Calculated properties

Formula  Symmetry  Theory  Result
Na$_2$LiTiCl$_6$  P$\bar{3}$m1  PBEsol+SOC  magnetization M 0.10 μ_B/atom
Cu3AsSeS3  Aem2  PBEsol  N(E) within ~0.4 eV of E$_F$ 0.319 states/eV per atom; total energy with respect to the Cm-ordered phase 0.633 meV/atom
La2Ti2O7  P21  SCAN+rVV10  harmonic average of the effective mass of holes over crystal directions 2.177 m0
AuGeSb  P2$_1$3  r2SCAN  N(E) within ~0.4 eV of E$_F$ 0.337 states/eV per atom